First-principles data

At the HISS level, the (100) surface plane of Cd2 S1 Se4 Zn3 (C2, #5) (slab thickness = 18.2 Å) shows a calculated smallest direct gap of 2.051 eV.